Computed values

r2SCAN run on monoclinic Hf2PtGa2 (space group C2/m, #12), substitutional Y impurity at the Hf site (Y_Hf) (10-fold site), 1 in 12 finished: average DOS within approximately ±0.4 eV of the Fermi level = 0.562 states/eV per atom
v2-sregTM run on cubic CuSbTe (space group P213, #198) finished: average DOS within approximately ±0.4 eV of the Fermi level = 0.518 states/eV per atom
r2SCAN run on hexagonal Ti2GeN (space group P63/mmc, #194), substitutional Nb impurity at the Ti site (Nb_Ti), 1 in 16 finished: average DOS within approximately ±0.4 eV of the Fermi level = 0.528 states/eV per atom
PBEsol run on orthorhombic MgZr2N3 (space group Pnma, #62), substitutional Cd impurity at the Mg site (Cd_Mg), 1 in 8 finished: average DOS within approximately ±0.4 eV of the Fermi level = 0.168 states/eV per atom